We ran r²SCAN on the crystalline WZrC<sub>2</sub>/a-HfO<sub>2</sub> interface, with 4.5 interfacial O atoms per nm² (remark: a learned potential made the glass; this method failed its lab check) and found that its effective work function is 3.817 eV.